Task: estimate the LAK ΔSCF on r2SCAN geometries result for an O atom (neighbours Ga at 1.83 Å (which has 4 O), In at 1.99 Å (4 O), Zn at 2.04 Å (4 O); 2.85 Å from the defect) at an O vacancy (charge 0; the missing O was bonded to 2 In and 1 Zn; nearest metals In at 1.8 Å, Zn at 2.1 Å, In at 2.5 Å, Ga at 3.1 Å and Ga at 3.6 Å) in amorphous InGaZnO4 of low density (5.24 g/cm³) (remark: not checked against measurements; a learned potential made the glass).
Answer: ΔEB(O 1s) with respect to the pristine-film O average -0.13 eV